{"compound": "NH2/NH-terminated β-Si3N4(10-10) (4.5 NH2/nm², 4.5 NH/nm²)", "system": "etch step (*N)3Si(NH2) + HF(g) + HF(g) → (*N)2SiF(NH2) + *NH + HF(g) (HF breaking the Si-N back bond, with a second HF as the proton's relay), 1.32 nm² cell", "method": "r²SCAN+rVV10", "remark": "not checked against measurements; a lower adsorbed state, with the proton already passed, may exist; a proton is already shared or passed in the adsorbed state", "total adsorption energy of the two co-adsorbed reactants (negative for exothermic adsorption) [eV]": -1.98}
{"compound": "fluorinated anatase TiO2(101), with 5.2 terminal F and 5.2 bridging F per nm²", "system": "etch step *TiF2 + *O + HF(g) + H2O(g) → *TiF2-F + *O-H + H2O(g) (HF splitting its H-F bond over TiF2 and O, with H2O as the proton's relay), 1.16 nm² cell", "method": "RPBE//r²SCAN+rVV10", "remark": "not checked against measurements", "total adsorption energy of both molecules before reaction, negative if bound [eV]": 0.01, "overall reaction energy, separated reactants to separated products [eV]": 1.29}
{"compound": "H-terminated Si0.5Ge0.5(100)-(2×1) with one H per dimer atom", "system": "etch step (*Ge)(*GeH)(*Si)Si(OH) + H2O(g) + H2O(g) → (*GeH)(*Si)Si(OH)2 + *GeH + H2O(g) (H2O breaking the Si-Ge back bond, with a second H2O as the proton's relay), at the Si that starts bonded to O at 1.66, Si at 2.36, Ge at 2.40 and Ge at 2.47 Å, whose 2.40 Å bond breaks, 1.22 nm² cell", "method": "HSE06-D3(BJ)//r²SCAN+rVV10 with a ωB97M-V cluster correction", "remark": "not checked against measurements; one random arrangement of the alloy", "total adsorption energy of the two co-adsorbed reactants (negative for exothermic adsorption) [eV]": -0.87, "overall reaction energy (isolated reactants to isolated products) [eV]": -0.20, "energy of the adsorbed products relative to the separated reactants [eV]": -0.60, "E_des of the gaseous product [eV]": 0.40}
{"compound": "H/Ge(100)-(2×1) with H-Ge-Ge-H dimers", "system": "etch step (*Ge)2(*GeH)GeF + HF(g) + HF(g) → (*Ge)2GeF2 + *GeH2 + HF(g) (HF breaking the Ge-Ge dimer bond, with a second HF as the proton's relay), 1.28 nm² cell", "method": "HSE06-D3(BJ)//r²SCAN+rVV10 with a ωB97M-V cluster correction", "remark": "not checked against measurements", "total adsorption energy of the two co-adsorbed reactants (negative for exothermic adsorption) [eV]": -0.86, "overall reaction energy (isolated reactants to isolated products) [eV]": -0.65, "energy of the adsorbed products relative to the separated reactants [eV]": -1.05, "E_des of the gaseous product [eV]": 0.39}
{"compound": "Si(111) with a full layer of F, one on each top Si atom", "system": "etch step (*Si)3SiF + H2O(g) + H2O(g) → (*Si)3Si(OH) + HF(g) + H2O(g) (H2O replacing F, with a second H2O as the proton's relay), 1.15 nm² cell", "method": "r²SCAN+rVV10", "remark": "not checked against measurements", "total adsorption energy of both molecules before reaction, negative if bound [eV]": -0.88, "overall reaction energy, separated reactants to separated products [eV]": 0.28, "reaction energy before product desorption, relative to the separated reactants [eV]": -0.68, "E_des,total (both gaseous products) [eV]": 0.96}
{"compound": "H-terminated 4H-SiC(0001) (one H per surface Si atom)", "system": "etch step (*C)2SiF2 + HF(g) + H2O(g) → (*C)SiF3 + *CH + H2O(g) (HF breaking the Si-C back bond, with H2O as the proton's relay; once the site has reacted with 1 HF), 0.98 nm² cell", "method": "RPBE//r²SCAN+rVV10", "remark": "not checked against measurements; on the hexagonally stacked one of this polytype's two terraces", "total adsorption energy of the two co-adsorbed reactants (negative for exothermic adsorption) [eV]": -0.33}
{"compound": "InP(100)-(2×2), ending in P dimers with one H each", "system": "etch step *In + *PH + HCl(g) + H2O(g) → *In-Cl + *PH-H + H2O(g) (HCl splitting its H-Cl bond over In and PH, with H2O as the proton's relay), 1.39 nm² cell", "method": "ωB97M-V//r²SCAN+rVV10", "remark": "not checked against measurements", "total adsorption energy of both molecules before reaction, negative if bound [eV]": -0.76, "overall reaction energy, separated reactants to separated products [eV]": -1.08, "reaction energy before product desorption, relative to the separated reactants [eV]": -1.25, "energy change on desorption of the gaseous product [eV]": 0.16}
{"compound": "α-cristobalite SiO2(101) with a surface F concentration of 4.9 × 10¹⁴ atoms/cm²", "system": "etch step (*O)SiF3 + HF(g) + H2O(g) → *OH + H2O(g) + SiF4(g) (HF breaking the last Si-O back bond, with H2O as the proton's relay; once the site has reacted with 2 HF), 1.63 nm² cell", "method": "RPBE//r²SCAN+rVV10", "remark": "not checked against measurements", "total adsorption energy of the two co-adsorbed reactants (negative for exothermic adsorption) [eV]": -0.27, "overall reaction energy (isolated reactants to isolated products) [eV]": -0.53, "energy of the adsorbed products relative to the separated reactants [eV]": -0.55, "E(both gaseous products desorbed) − E(both adsorbed) [eV]": 0.02}
{"compound": "hydroxylated monoclinic ZrO2(-111), with 4.5 bridging OH per nm²", "system": "etch step *Zr + *OH + HF(g) + HF(g) → *Zr-F + HF(g) + H2O(g) (HF turning OH into H2O, with a second HF as the proton's relay), 1.33 nm² cell", "method": "RPBE//r²SCAN+rVV10", "remark": "not checked against measurements", "total adsorption energy of both molecules before reaction, negative if bound [eV]": -0.77, "overall reaction energy, separated reactants to separated products [eV]": -0.70, "reaction energy before product desorption, relative to the separated reactants [eV]": -1.75, "E_des,total (both gaseous products) [eV]": 1.05}
{"compound": "fluorinated monoclinic HfO2(001), with 7.6 bridging F per nm²", "system": "etch step *HfF2 + *O + HF(g) + HF(g) → *HfF2-F + *O-H + HF(g) (HF splitting its H-F bond over HfF2 and O, with a second HF as the proton's relay), 1.06 nm² cell", "method": "HSE06-D3(BJ)//r²SCAN+rVV10", "remark": "not checked against measurements; the surface is metastable, as it has a lower form", "total adsorption energy of both molecules before reaction, negative if bound [eV]": -1.39, "overall reaction energy, separated reactants to separated products [eV]": -1.54, "reaction energy before product desorption, relative to the separated reactants [eV]": -2.11, "energy change on desorption of the gaseous product [eV]": 0.58}
{"compound": "GaAs(110), with one OH on each top Ga and one H on each top As", "system": "etch step *Ga + *AsH + HF(g) + HF(g) → *Ga-F + *AsH-H + HF(g) (HF splitting its H-F bond over Ga and AsH, with a second HF as the proton's relay), 1.35 nm² cell", "method": "rev-vdW-DF2//r²SCAN+rVV10", "remark": "not checked against measurements; the surface is metastable, as it has a lower form", "total adsorption energy of both molecules before reaction, negative if bound [eV]": -1.74, "overall reaction energy, separated reactants to separated products [eV]": 0.68, "reaction energy before product desorption, relative to the separated reactants [eV]": 0.24}